At the MACE-MPA-0 (machine-learned potential) level, TiZrGe in Ima2 shows a softest optical mode frequency at q = 0 (negative if unstable) of 81.45 cm^-1.
At the HLE17 level, CuAgAl2S2Se2 in P1 shows a directionally averaged hole effective mass (harmonic mean) of 0.959 m_e.